cadmium diarsenide [I4_122] by DFT-PBEsol → calculated energy band gap 0.27 eV [measured: band gap 1.0 eV (tetragonal)]
ScVSb [I4/mmm] by HISS+SOC → calculated energy band gap 0.00 eV